{"compound": "trigonal Y2NH2", "space_group": "P-3m1, #164", "method": "r2SCAN+D4", "modulus of rigidity [GPa]": 83, "E [GPa]": 203}
{"compound": "GaSnNbO6", "space_group": "I-4", "method": "r²SCAN", "modulus of rigidity [GPa]": 92, "E [GPa]": 239}
{"compound": "rhombohedral Ti8O13", "space_group": "R-3, #148", "method": "r2SCAN+U", "modulus of rigidity [GPa]": 67, "E [GPa]": 176}
{"compound": "Mg4InGa3Sb4Se4", "space_group": "P3m1", "method": "r2SCAN+rVV10", "modulus of rigidity [GPa]": 23, "E [GPa]": 60}
{"compound": "hexagonal lithium peroxide", "method": "r2SCAN+rVV10", "modulus of rigidity [GPa]": 60, "E [GPa]": 146}
{"compound": "monoclinic Ho3AsSeS", "space_group": "C2/m, #12", "method": "r2SCAN+rVV10", "modulus of rigidity [GPa]": 57, "E [GPa]": 141}
{"compound": "tetragonal lithium yttrium fluoride", "space_group": "P4/nbm, #125", "method": "r²SCAN", "modulus of rigidity [GPa]": 28, "E [GPa]": 76, "measured": "LiYF4 (I41/a): shear modulus = 32 GPa; LiYF4 (tetragonal, I41/a): Young's modulus = 75 GPa (single crystal, 300 K)"}
{"compound": "orthorhombic PaCoGe", "space_group": "Pnma, #62", "method": "r²SCAN", "modulus of rigidity [GPa]": 58, "E [GPa]": 151}
{"compound": "trigonal Mg2CdAs2", "space_group": "P3m1, #156", "method": "r2SCAN+rVV10", "modulus of rigidity [GPa]": 26, "E [GPa]": 68}
{"compound": "triclinic SnV3O8", "space_group": "P1, #1", "method": "r2SCAN+U", "modulus of rigidity [GPa]": 99, "E [GPa]": 257}
{"compound": "rhombohedral Rb3TlRe4Se10", "space_group": "R3, #146", "method": "r2SCAN+rVV10", "modulus of rigidity [GPa]": 13, "E [GPa]": 33}
{"compound": "orthorhombic Mg2SnGeN4", "space_group": "Pmn2_1, #31", "method": "r²SCAN", "modulus of rigidity [GPa]": 78, "E [GPa]": 198}
{"compound": "KTa(BO3)2", "space_group": "R-3", "method": "r²SCAN", "modulus of rigidity [GPa]": 37, "E [GPa]": 92}
{"compound": "rhombohedral cesium hexabromotantalate(V)", "space_group": "R-3, #148", "method": "r2SCAN+rVV10", "modulus of rigidity [GPa]": 9, "E [GPa]": 21}
{"compound": "hexagonal PdPt2", "space_group": "P6_3/mmc, #194", "method": "r²SCAN", "modulus of rigidity [GPa]": 49, "E [GPa]": 138}
{"compound": "K5Na2LiSi8", "space_group": "P212121", "method": "r²SCAN", "modulus of rigidity [GPa]": 10, "E [GPa]": 25}
{"compound": "CuCdBe2AlTe5", "space_group": "P1", "method": "r2SCAN+rVV10", "modulus of rigidity [GPa]": 28, "E [GPa]": 72}
{"compound": "La12Sc7Ga12SbO48", "space_group": "R-3", "method": "r²SCAN", "modulus of rigidity [GPa]": 71, "E [GPa]": 185}
{"compound": "monoclinic Cr3Al2Ge4", "space_group": "C2, #5", "method": "r²SCAN", "modulus of rigidity [GPa]": 95, "E [GPa]": 214}
{"compound": "rhombohedral AgBiHfTiO6", "space_group": "R3, #146", "method": "r²SCAN", "modulus of rigidity [GPa]": 58, "E [GPa]": 150}
{"compound": "tetragonal NaLiBeF4", "space_group": "I-4, #82", "method": "r²SCAN", "modulus of rigidity [GPa]": 19, "E [GPa]": 47}
{"compound": "rhombohedral SbAsSe3", "space_group": "R3m, #160", "method": "r2SCAN+rVV10", "modulus of rigidity [GPa]": 21, "E [GPa]": 52}
{"compound": "hexagonal AlHf6N4", "space_group": "P6_3/mmc, #194", "method": "r²SCAN", "modulus of rigidity [GPa]": 147, "E [GPa]": 357}
{"compound": "D022-TiGa3", "space_group": "I4/mmm", "method": "r²SCAN", "modulus of rigidity [GPa]": 84, "E [GPa]": 203}